At the HSE06 level, a vacancy–Nb defect pair (V$_{\mathrm{O}}$–Nb$_{\mathrm{Hf}}$) in monoclinic HfO$_2$ in P2$_1$/c, monoclinic (charge 0, spin 1/2, on the O site with 4 Hf at a mean 2.20 Å, about C1 symmetry, nucleus: Nb with 6 O at 2.04 to 2.24 Å, part of the defect and with the most spin) (remark: transition-metal guests' couplings missed their lab check; the orbital term is left out, and may be large) shows an anisotropic hyperfine constant b of ⁹³Nb (A∥ = a + 2b) of -92.5 MHz. According to PBEsol on HSE06 geometries, Nb on Zr's site in monoclinic ZrO2 in P21/c (charge 0, spin 1/2, about C1 symmetry, nucleus: Nb with 7 O at 2.00 to 2.27 Å, part of the defect and with the most spin) (remark: transition-metal guests' couplings missed their lab check; the orbital term is left out, and may be large) has an anisotropic hyperfine constant b of ⁹³Nb (A∥ = a + 2b) of 94.6 MHz.